Computed values

* interstitial O in amorphous Ga-Zn oxide (Ga:Zn = 1:1), at a site where it rests at charge 0 as a peroxide ion, with O bonded to Ga at 1.92 Å, Ga at 1.93 Å, and O bonded to Zn at 2.04 Å, Zn at 2.13 Å: DD-PBE0 (remark: a learned potential made the glass; not checked against measurements, and a related check on crystals missed; a single hole may be bound too weakly; one site in one model; may include the glass's own relaxation; includes a lasting rearrangement of the glass; a lower form of another sort isn't counted) (−/2−) double acceptor level below the conduction band 2.64 eV, (−/2−) double acceptor level above the valence band 1.46 eV
* Cd-substituted h-BN monolayer with an adjacent V_N, Cd on the B sublattice, free-standing: r2SCAN+rVV10+SOC (remark: the electrons may not be bound; the conduction band edge is a weakly bound state; such values missed their lab check) (−/2−) double acceptor level below the conduction band -0.80 eV
* amorphous gallium zinc oxide (5:1 Ga:Zn) with one O replaced by N, mean across sites: DD-PBE0 (remark: a learned potential made the glass; not checked against measurements, and a related check on crystals missed; a single hole may be bound too weakly) (+/0) donor level below the conduction band 2.20 eV, (0/−) acceptor level below the conduction band 2.06 eV, (+/0) donor level above the valence band 2.54 eV, (0/−) acceptor level above the valence band 2.68 eV
* ferroelectric lithium niobate, interstitial As: HSE06 (remark: a lower state may be missing; the host's gap is unsure; the guest may have taken a host atom's site; this method missed its lab check) (3+/−) transition level below the conduction band 0.83 eV
* 2H-molybdenum disulphide in #194, Sn atom occupying a S lattice site: HSE06 (0/−) acceptor level below the conduction band 0.73 eV, (−/2−) double acceptor level below the conduction band 0.33 eV
* Sn-for-Ge substitution in suspended single-layer GeS with puckered (phosphorene-like) structure: dielectric-dependent range-separated hybrid r2SCAN (remark: the defect holds the carrier little better than the perfect sheet does; a charge is only barely stable; such values missed their lab check) (0/−) acceptor level below the conduction band 0.25 eV, (−/2−) double acceptor level below the conduction band -0.05 eV
* O interstitial in amorphous In-Ga-Zn-O (In:Ga:Zn = 10:1:1), at a site where it rests at charge 0 as a peroxide ion, with O bonded to Ga at 1.86 Å, In at 2.40 Å, and O bonded to Zn at 2.19 Å, In at 2.20 Å, In at 2.22 Å: HSE06 (relaxed in HSE06) (remark: a learned potential made the glass; not checked against measurements, and a related check on crystals missed; one site in one model; a lower form exists) (−/2−) double acceptor level below the conduction band 0.79 eV, (0/2−) transition level above the valence band 1.38 eV, (−/2−) double acceptor level above the valence band 1.53 eV
* O interstitial in amorphous InGaZnO4 (cooling rate 270 K/ps), site hosting a peroxo group at defect charge 0, one O having Zn neighbors at 1.94 and 1.98 Å, its partner Zn at 1.93 Å and In at 2.15 Å: HSE06 (relaxed in HSE06) (remark: a learned potential made the glass; not checked against measurements, and a related check on crystals missed; one site in one model; includes a lasting rearrangement of the glass) (−/2−) double acceptor level below the conduction band 1.06 eV, (0/2−) transition level above the valence band 1.56 eV, (−/2−) double acceptor level above the valence band 1.37 eV